Computed values

With r2SCAN on HSE06 geometries, we obtain for N on Si's site in β-Si3N4 (P63/m) (charge +2, spin 1/2, about Cs symmetry) a total nitrogen spin population of 0.98 electrons and a total silicon spin population of 0.01 electrons. Calculations on a Si vacancy in sinoite (disilicon dinitride oxide) (charge +1, spin 1/2, about C1 symmetry) with r2SCAN on HSE06 geometries (remark: the state is in doubt) yield a total nitrogen spin population of 0.26 electrons, a total oxygen spin population of 0.76 electrons and a total silicon spin population of -0.02 electrons.